Calculated properties

| compound | symmetry | method | magnetic moment per atom [μ_B/atom] |
|---|---|---|---|
| Eu2Tl3In | P3m1 | r2SCAN | 0.0 |